Formula  Space group  Functional  a-axis lattice constant [Å]  c lattice constant [Å]  Density ρ [g/cc]  avg. NN distance r_NN [Å]  Shortest interatomic distance d_min [Å]
CuDySb₂  P4/nmm, No. 129  GGA-PBEsol  4.294  9.501  8.903  2.859  2.630